Q: What does optB88-vdW//PBE0-D3(BJ) give for the gas-phase reaction SiF(CH3)3 → Si(CH2)(CH3)2 + HF (remark: the same calculation in ωB97M-V missed its lab check on main-group barriers; the saddle lies below the separated products)?
A: The ΔH‡(298 K), single step is 318.9 kJ mol⁻¹.